Ni-Pt compound Ni4Pt3 (Immm) by DFT-r2SCAN → unscreened plasma frequency 5.92 eV, √⟨v_F²⟩ 4.04 ×10⁵ m/s, resistivity–mean free path product (ρλ) 7.37 ×10⁻¹⁶ Ω m², ħω_p,min 5.32 eV, largest principal plasma frequency 6.63 eV, product of bulk resistivity and mean free path (ρ0λ) along the optimal axis 5.84 ×10⁻¹⁶ Ω m²
AgAu4In (Cmmm) by DFT-r2SCAN (remark: elastically unstable) → C11 160 GPa, C12 119 GPa, C13 70.8 GPa, C22 167 GPa, C23 126 GPa, C33 169 GPa
thallium copper ruthenium fluoride (Tl2Cu3RuF12) (C2/m) by r2SCAN+U → volume per atom 15.8 Å^3/atom
NaLaTeS (R-3m) by r2SCAN+rVV10 → magnitude of CQ(La) 9.08 MHz, highest-frequency La NQR line 1.95 MHz, electric field gradient Vzz at Te 1.98 ×10²¹ V/m², quadrupole asymmetry parameter for tellurium 0.00, electric field gradient Vzz at S -0.72 ×10²¹ V/m², quadrupole asymmetry parameter for sulfur 0.00
RbCeAlS4 (P21/m) by r2SCAN+rVV10 → energy above the convex hull 71 meV/atom, cohesive energy 4.73 eV atom⁻¹, crystal density 3.50 g/cc
magnesium iron arsenide (MgFe6As4) (P-6m2) by DFT-r2SCAN → volume dependence of the magnetic moment, ∂ln m/∂ln V 1.16, bulk modulus (K) 98.5 GPa
Y2NiZn16 (R3m) by DFT-r2SCAN → average Bader charge of Y 1.64 e, average Bader charge of Ni -0.38 e, average Bader charge of Zn -0.18 e
AgMoSbO6 (P-31c) by r2SCAN shifted to the HSE06 gap → refractive index extrapolated to infinite wavelength 2.45, ε∞ 6.01, real part of the complex refractive index at 589 nm 2.96, optical birefringence (λ → ∞) 0.128, optical birefringence at 589 nm 0.137, photon energy at which the direct absorption coefficient reaches 1 μm⁻¹ 1.73 eV
Cs2SO3 (P-3m1) by DFT-r2SCAN → formation enthalpy -1.84 eV atom⁻¹; vs experiment: Cs2SO3 (phase not stated): formation enthalpy -1134.7 kJ/mol (single crystal, 298 K)
AgZn(SO4)2 (C2/m) by DFT-r2SCAN → density of states effective mass for electrons 5.7 m_e, effective density of states at the conduction band edge at 300 K 3.4e+20 per cm³, energy separation to the next conduction band of the same spin 4.37 eV, hole effective mass mp* 1.6 m_e, m*_DOS,h 1.6 m_e, NV (300 K) 5.3e+19 per cm³
tin phosphide (SnP2) (Pa-3) by DFT-r2SCAN → DOS at the Fermi level (SOC included) 0.19 per eV per atom
tantalum niobium boride (TaNbB3) (Cmcm) by DFT-r2SCAN → average volume of tantalum atoms by Bader partitioning 12.8 Å3, average volume of niobium atoms by Bader partitioning 11.3 Å3, average volume of boron atoms by Bader partitioning 8.6 Å3
terbium iron aluminum sulfide (Tb3FeAlS7) (P63) by DFT-r2SCAN → density of states effective mass for electrons 7.0 m_e, effective density of states at the conduction band edge at 300 K 4.6e+20 per cm³, energy separation to the next conduction band of the same spin 0.21 eV, hole effective mass mp* 4.1 m_e, m*_DOS,h 4.0 m_e, NV (300 K) 2e+20 per cm³
Mo-Fe-Ni compound MoFe2Ni (I-4m2) by DFT-r2SCAN → C11 239 GPa, C12 181 GPa, C13 170 GPa, C33 293 GPa, C44 103 GPa, C66 152 GPa
Li3FeAl2O6 (C2/m) by r2SCAN+U → nearest-neighbour Al–O distance 1.92 Å, nearest-neighbour Fe–O distance 2.01 Å, nearest-neighbour Li–O distance 2.05 Å
V-Co-Rh compound V4CoRh4 (I4/mmm) by DFT-r2SCAN → formation enthalpy -0.29 eV atom⁻¹